| Formula | Space group | System | Method | Result |
|---|---|---|---|---|
| Fe3 Ge1 | Pm-3n, no. 223 | neutral Fe-site vacancy (VFe), 32-site supercell, μ_Ge at the Ge-rich limit | PBEsol | energy of formation 1.12 eV |
| As1 Mo2 P1 | Pmc21, no. 26 | - | optB88-vdW | DOS within ~0.4 eV of E_F 0.670 states/eV per atom; energy of mixing ΔE_mix (reference states: MoAs and MoP, both in space group Pnma) 23.91 meV atom⁻¹ |
| In5GaAl3As9 | P1 | far pair | r2SCAN | pairwise interaction energy ΔE_int (positive = repulsive) -0.024 eV |
| Sc5ZrN6 | C2/m | C substituting for N (site 2 of 2), 1 in 18 | SevenNet-0 (machine-learned potential) | substitution energy E_sub 2.76 eV |